Calculated properties

DD-PBE0 gives one added water molecule (whole or as two hydroxyls) in amorphous In-Ga-Zn oxide (In:Ga:Zn = 1:1:4) (at a site beside a void where it rests at charge 0 as two hydroxyls, with O bonded to Zn at 2.06 Å, Zn at 2.14 Å, In at 2.20 Å, and O bonded to Zn at 2.06 Å, In at 2.20 Å) (remark: a learned potential made the glass; not checked against measurements, and a related check on crystals missed; one site in one model) a relative energy of the two-OH form (intact molecule taken as zero) of -1.94 eV.
DD-PBE0 gives one added water molecule (whole or as two hydroxyls) in amorphous InGaZnO4 (cooled at 3 K/ps) (at a site beside a void where it rests at charge 0 as two hydroxyls, with O bonded to Zn at 1.94 Å, Zn at 2.10 Å, In at 2.24 Å, and O bonded to Zn at 2.13 Å, In at 2.23 Å, In at 2.26 Å) (remark: a learned potential made the glass; not checked against measurements, and a related check on crystals missed; one site in one model) a relative energy of the two-OH form (intact molecule taken as zero) of -0.59 eV.
HSE06 (relaxed in HSE06) predicts that one added water molecule (whole or as two hydroxyls) in amorphous In-Ga oxide (In:Ga = 1:2) (at a site beside a void where it rests at charge 0 as two hydroxyls, with O bonded to Ga at 1.84 Å, Ga at 1.94 Å, and O bonded to Ga at 1.93 Å, Ga at 2.01 Å) (remark: a learned potential made the glass; not checked against measurements, and a related check on crystals missed; one site in one model) has a relative energy of the two-OH form (intact molecule taken as zero) of -0.92 eV.
DD-PBE0 predicts that one added water molecule (whole or as two hydroxyls) in amorphous In-Ga oxide (In:Ga = 1:5) (at a site beside a void where it rests at charge 0 as two hydroxyls, with O bonded to Ga at 1.85 Å, Ga at 2.17 Å, and O bonded to Ga at 1.87 Å, Ga at 1.94 Å) (remark: a learned potential made the glass; not checked against measurements, and a related check on crystals missed; one site in one model) has a relative energy of the two-OH form (intact molecule taken as zero) of -0.10 eV.
DD-PBE0 gives absorbed moisture (a single H2O, molecular or as two -OH groups) in amorphous indium-gallium-zinc oxide with a metal atom ratio of 3:1:2 (at a site beside a void where it rests at charge 0 as two hydroxyls, with O bonded to In at 2.19 Å, In at 2.21 Å, In at 2.27 Å, and O bonded to Zn at 2.03 Å, In at 2.10 Å) (remark: a learned potential made the glass; not checked against measurements, and a related check on crystals missed; one site in one model; includes a lasting rearrangement of the glass) a relative energy of the two-OH form (intact molecule taken as zero) of -1.23 eV.
HISS predicts that one added water molecule (whole or as two hydroxyls) in amorphous In-Zn oxide (In:Zn = 2:1) (at a site beside a void where it rests at charge 0 as two hydroxyls, with O bonded to Zn at 1.99 Å, In at 2.29 Å, In at 2.33 Å, and O bonded to Zn at 1.94 Å, Zn at 2.06 Å, In at 2.37 Å) (remark: a learned potential made the glass; not checked against measurements, and a related check on crystals missed; one site in one model; includes a lasting rearrangement of the glass) has a relative energy of the two-OH form (intact molecule taken as zero) of -1.01 eV.
HISS gives one added water molecule (whole or as two hydroxyls) in amorphous In-Ga-Zn oxide (In:Ga:Zn = 1:3:6) (at a site beside a void where it rests at charge 0 as two hydroxyls, with O bonded to Ga at 1.86 Å, Ga at 1.90 Å, and O bonded to Zn at 1.97 Å, Zn at 2.04 Å, Zn at 2.07 Å) (remark: a learned potential made the glass; not checked against measurements, and a related check on crystals missed; one site in one model) a relative energy of the two-OH form (intact molecule taken as zero) of -1.01 eV.
HSE predicts that one added water molecule (whole or as two hydroxyls) in amorphous In-Zn oxide (In:Zn = 1:2) (at a site beside a void where it rests at charge 0 as two hydroxyls, with O bonded to Zn at 2.07 Å, Zn at 2.09 Å, In at 2.19 Å, and O bonded to Zn at 2.17 Å, In at 2.20 Å, Zn at 2.21 Å) (remark: a learned potential made the glass; not checked against measurements, and a related check on crystals missed; one site in one model) has a relative energy of the two-OH form (intact molecule taken as zero) of -0.63 eV.
HISS predicts that one added water molecule (whole or as two hydroxyls) in amorphous In-Ga-Zn oxide (In:Ga:Zn = 2:1:2) (at a site beside a void where it rests at charge 0 as a whole molecule, with O bonded to Zn at 2.07 Å) (remark: a learned potential made the glass; not checked against measurements, and a related check on crystals missed; one site in one model) has a relative energy of the two-OH form (intact molecule taken as zero) of -0.10 eV.
HSE predicts that absorbed moisture (a single H2O, molecular or as two -OH groups) in amorphous indium-gallium-zinc oxide with a metal atom ratio of 4:2:3 (at a site beside a void where it rests at charge 0 as two hydroxyls, with O bonded to Zn at 2.12 Å, In at 2.18 Å, In at 2.21 Å, and O bonded to In at 2.19 Å, In at 2.25 Å, In at 2.43 Å) (remark: a learned potential made the glass; not checked against measurements, and a related check on crystals missed; one site in one model) has a relative energy of the two-OH form (intact molecule taken as zero) of -0.74 eV.
HSE06 (relaxed in HSE06) gives absorbed moisture (a single H2O, molecular or as two -OH groups) in amorphous indium-gallium-zinc oxide with a metal atom ratio of 10:1:1 (at a site beside a void where it rests at charge 0 as two hydroxyls, with O bonded to In at 2.24 Å, In at 2.24 Å, In at 2.25 Å, and O bonded to Zn at 1.95 Å, In at 2.15 Å) (remark: a learned potential made the glass; not checked against measurements, and a related check on crystals missed; one site in one model) a relative energy of the two-OH form (intact molecule taken as zero) of -0.31 eV.
r²SCAN predicts that absorbed moisture (a single H2O, molecular or as two -OH groups) in amorphous indium-gallium-zinc oxide with a metal atom ratio of 5:1:3 (mean over sites beside voids) (remark: a learned potential made the glass; not checked against measurements, and a related check on crystals missed) has a relative energy of the two-OH form (intact molecule taken as zero) of -0.87 eV.
DD-PBE0 gives one added water molecule (whole or as two hydroxyls) in amorphous In-Ga oxide (In:Ga = 1:1) (mean over sites beside voids) (remark: a learned potential made the glass; not checked against measurements, and a related check on crystals missed) a relative energy of the two-OH form (intact molecule taken as zero) of -0.36 eV.
r²SCAN gives absorbed moisture (a single H2O, molecular or as two -OH groups) in amorphous indium-gallium-zinc oxide with a metal atom ratio of 2:1:3 (at a site beside a void where it rests at charge 0 as two hydroxyls, with O bonded to Zn at 2.16 Å, In at 2.19 Å, Zn at 2.29 Å, and O bonded to Zn at 2.02 Å, Zn at 2.16 Å, In at 2.16 Å) (remark: a learned potential made the glass; not checked against measurements, and a related check on crystals missed; one site in one model) a relative energy of the two-OH form (intact molecule taken as zero) of -1.25 eV.
HSE gives absorbed moisture (a single H2O, molecular or as two -OH groups) in amorphous indium-gallium-zinc oxide with a metal atom ratio of 1:2:1 (at a site beside a void where it rests at charge 0 as two hydroxyls, with O bonded to In at 2.12 Å, In at 2.13 Å, and O bonded to Ga at 1.92 Å, Ga at 1.99 Å) (remark: a learned potential made the glass; not checked against measurements, and a related check on crystals missed; one site in one model; includes a lasting rearrangement of the glass) a relative energy of the two-OH form (intact molecule taken as zero) of -0.56 eV.
r²SCAN predicts that one added water molecule (whole or as two hydroxyls) in amorphous In-Ga-Zn oxide (In:Ga:Zn = 4:1:1) (at a site beside a void where it rests at charge 0 as two hydroxyls, with O bonded to In at 2.25 Å, In at 2.28 Å, In at 2.46 Å, and O bonded to In at 2.30 Å, In at 2.36 Å, In at 2.43 Å, In at 2.55 Å) (remark: a learned potential made the glass; not checked against measurements, and a related check on crystals missed; one site in one model) has a relative energy of the two-OH form (intact molecule taken as zero) of -0.94 eV.
DD-PBE0 gives absorbed moisture (a single H2O, molecular or as two -OH groups) in amorphous indium-gallium-zinc oxide with a metal atom ratio of 5:1:6 (at a site beside a void where it rests at charge 0 as two hydroxyls, with O bonded to Zn at 2.01 Å, Zn at 2.18 Å, In at 2.21 Å, and O bonded to Ga at 2.04 Å, In at 2.35 Å, Zn at 2.38 Å) (remark: a learned potential made the glass; not checked against measurements, and a related check on crystals missed; one site in one model; includes a lasting rearrangement of the glass) a relative energy of the two-OH form (intact molecule taken as zero) of -0.53 eV.
DD-PBE0 gives one added water molecule (whole or as two hydroxyls) in amorphous In-Ga-Zn oxide (In:Ga:Zn = 3:1:1) (at a site beside a void where it rests at charge 0 as two hydroxyls, with O bonded to In at 2.20 Å, In at 2.21 Å, In at 2.42 Å, and O bonded to Ga at 1.88 Å, In at 2.16 Å) (remark: a learned potential made the glass; not checked against measurements, and a related check on crystals missed; one site in one model) a relative energy of the two-OH form (intact molecule taken as zero) of -0.96 eV.
r²SCAN predicts that one added water molecule (whole or as two hydroxyls) in amorphous Ga-Zn oxide (Ga:Zn = 2:1) (at a site beside a void where it rests at charge 0 as two hydroxyls, with O bonded to Ga at 1.88 Å, Ga at 1.95 Å, and O bonded to Ga at 1.83 Å) (remark: a learned potential made the glass; not checked against measurements, and a related check on crystals missed; one site in one model; includes a lasting rearrangement of the glass) has a relative energy of the two-OH form (intact molecule taken as zero) of -0.35 eV.
HSE gives absorbed moisture (a single H2O, molecular or as two -OH groups) in amorphous indium-gallium-zinc oxide with a metal atom ratio of 1:3:2 (at a site beside a void where it rests at charge 0 as two hydroxyls, with O bonded to Zn at 1.94 Å, In at 2.14 Å, Zn at 2.39 Å, and O bonded to Zn at 2.04 Å, In at 2.18 Å, In at 2.42 Å) (remark: a learned potential made the glass; not checked against measurements, and a related check on crystals missed; one site in one model) a relative energy of the two-OH form (intact molecule taken as zero) of -0.42 eV.
r²SCAN gives absorbed moisture (a single H2O, molecular or as two -OH groups) in amorphous indium-gallium-zinc oxide with a metal atom ratio of 2:1:1 (at a site beside a void where it rests at charge 0 as two hydroxyls, with O bonded to In at 2.14 Å, In at 2.14 Å, and O bonded to Zn at 2.06 Å, In at 2.12 Å) (remark: a learned potential made the glass; not checked against measurements, and a related check on crystals missed; one site in one model) a relative energy of the two-OH form (intact molecule taken as zero) of -0.53 eV.
DD-PBE0 gives absorbed moisture (a single H2O, molecular or as two -OH groups) in amorphous indium-gallium-zinc oxide with a metal atom ratio of 3:2:1 (mean over sites beside voids) (remark: a learned potential made the glass; not checked against measurements, and a related check on crystals missed) a relative energy of the two-OH form (intact molecule taken as zero) of -0.52 eV.
HSE06 (relaxed in HSE06) predicts that a-Ga₂O₃ + 1 H2O (incorporated molecularly or as 2 OH) (at a site beside a void where it rests at charge 0 as two hydroxyls, with O bonded to Ga at 1.90 Å, Ga at 1.92 Å, and O bonded to Ga at 1.87 Å, Ga at 2.25 Å) (remark: a learned potential made the glass; not checked against measurements, and a related check on crystals missed; one site in one model) has a relative energy of the two-OH form (intact molecule taken as zero) of -0.27 eV.
DD-PBE0 gives one added water molecule (whole or as two hydroxyls) in amorphous In2O3 (mean over sites beside voids) (remark: a learned potential made the glass; not checked against measurements, and a related check on crystals missed) a relative energy of the two-OH form (intact molecule taken as zero) of -0.59 eV.